First-principles data

Within HSE06 hybrid DFT, a defect pair of an Al-on-Ga substitution and the N self-interstitial in GaN (charge +1, spin 1, about Cs symmetry, nucleus: Ga with 4 N at 1.92 to 1.95 Å, 5.44 Å from the atom with the most spin, mean of 2 alike) (remark: the isotropic part lacks core polarization) is found to have a principal value of A(⁶⁹Ga) closest to zero of 5.39 MHz, a ⁶⁹Ga principal hyperfine coupling constant (second largest in magnitude) of 5.58 MHz and a ⁶⁹Ga A-tensor eigenvalue of largest magnitude of 8.10 MHz.

A Cr-on-Ga substitution in beta-Ga2O3 (charge 0, spin 3/2, on the Ga site with 6 O at a mean 2.00 Å, about Cs symmetry, nucleus: Ga with 6 O at 1.94 to 2.08 Å, 3.08 Å from the atom with the most spin, mean of 2 alike) was studied in HSE06 hybrid DFT (remark: the isotropic part lacks core polarization), where its principal value of A(⁶⁹Ga) closest to zero equals 14.8 MHz, its ⁶⁹Ga principal hyperfine coupling constant (second largest in magnitude) equals 14.8 MHz and its ⁶⁹Ga A-tensor eigenvalue of largest magnitude equals 17.4 MHz.

Within HSE06 hybrid DFT, a Cr-on-Ga substitution in ZnGaInO4 (#10) (Ga and Zn ordered in rows, charge 0, spin 3/2, about Cs symmetry, nucleus: Ga with 5 O at 1.86 to 2.20 Å, 3.36 Å from the atom with the most spin, mean of 2 alike) (remark: the isotropic part lacks core polarization) is found to have a principal value of A(⁶⁹Ga) closest to zero of 23.3 MHz, a ⁶⁹Ga principal hyperfine coupling constant (second largest in magnitude) of 23.8 MHz and a ⁶⁹Ga A-tensor eigenvalue of largest magnitude of 26.4 MHz.